* (0001)-oriented wurtzite-phase ZnO, surface-hydroxylated to 5.6 bridging OH groups/nm², Mo atom (bonded to 2 O and 2 Cl, and to O of the surface) of intact adsorbed MoO2Cl2, adsorbed at an areal density of 0.92/nm²: r2SCAN ΔSCF on r2SCAN+rVV10 geometries (remark: its lab check passed, but had no case like this; the slab has an unscreened polarization field; partly dissociated, with a bond stretched by over 18%; the slab's own field lowers the top's lines by roughly 0.2 eV against the substrate's; its calibration, in a metal, may not carry over; a bond of the surface opens; less sure, as electrons probably drifted into a level that the hole pulls down; functionals disagree widely; less sure for a transition metal in a compound) core-level Mo 3d5/2 binding energy (from the vacuum level of the adsorbate-free surface, calibrated to one measured line) 235.39 eV
* a-Al2O3 with a surface OH coverage of 7.2 per nm², reaction O-H* + Mo(PhEt)2 → O-Mo(PhEt)(PhEt·H)* (Mo(PhEt)2 = bis(ethylbenzene)molybdenum) at a full inhibitor layer of acetylacetone (enol) (bound by Hacac + OH* → C5H7O2* + H2O; 3.6 per nm²), less one molecule per cell,, 1.11 nm² slab cell, gas phase at 10 Pa: transition-state theory on rev-vdW-DF2//r2SCAN+rVV10 (remark: not checked against measurements; a lower path may exist; an unconfirmed saddle; crowded by its periodic images; one patch of a glass that a learned potential made; the slab has a lower form; with estimated vibrations) log10 of the rate constant of the reaction from the adsorbed state in s⁻¹ (250 °C) -17.4
* wurtzite AlN(0001) sandwiched between short-circuited N-terminated MoN(0001) electrodes, 8 cation layers thick, NiAs-type MoN strained to match the film, abrupt interfaces, single domain: r2SCAN+rVV10 (remark: not checked against measurements) mean out-of-plane polar cation-anion offset in the bulk 0.59 Å
* bare Si(100), with buckled dimers (p(2×2)), Ga atom (bonded to 3 Cl, and to Si of the surface) of intact adsorbed GaCl3, coverage 0.85 per nm²: r2SCAN+rVV10 (remark: partly dissociated, with a bond stretched by over 18%; at best metastable, as a reacted form is lower) shortest bond length Ga-Cl 2.12 Å, longest bond length Ga-Cl 2.59 Å, bond length Ga-Si (to the surface) 2.40 Å, height above the adsorbate-free surface's top heavy atom 1.6 Å
* wurtzite AlN with 25% Sr and 25% Zr on the cation sublattice, stress-free, Al24Sr12Zr12N48 SQS supercell, one configuration, monodomain: r2SCAN+rVV10 (remark: not checked against measurements) piezoelectric constant e33 1.99 C/m², piezoelectric constant e31 -0.44 C/m², piezoelectric constant e15 -0.35 C/m², piezoelectric constant e31,f of a clamped film -1.80 C/m²
* low-density amorphous structure of InGaZnO4 at 5.53 grams per cubic centimetre, O atom (bonded to 2 In and 1 Ga; to 2 In, 1 Ga and 1 Zn without the defect; 3.00 Å from the defect) at interstitial H (charge +1; as a hydroxyl; nearest metals In at 2.6 Å, In at 2.7 Å, Zn at 2.8 Å, Zn at 3.0 Å and In at 3.1 Å): LAK on r2SCAN geometries (remark: such values missed their lab check; a learned potential made the glass) quadrupole coupling C_Q of ¹⁷O 5.83 MHz
* CF3C(O)OC(O)CF2 + F⁺ + 2e⁻ channel in the electron ionization of gas-phase (CF3CO)2O, parent molecule: trifluoroacetic anhydride: ωB97M-V//ωB97X-D3(BJ) thermochemical threshold energy at 0 K 22.30 eV
* TiCl4/F-covered AlN(0001), 3 F per 4 top Al, not dissociated, surface concentration 1.00E14 cm-2: r2SCAN+rVV10 (remark: the slab has an unscreened polarization field; a bond of the surface opens) net Bader charge on the adsorbate 0.00 e, vacuum level shift on adsorption 0.39 eV